Computed values

Task: estimate the rev-vdW-DF2 result for WH on W(110).
Answer: shortest bond from adsorbate W to surface W 2.46 Å, shortest H-W distance (adsorbate H, surface W) 1.86 Å and intramolecular W–H bond length of the adsorbed species 1.90 Å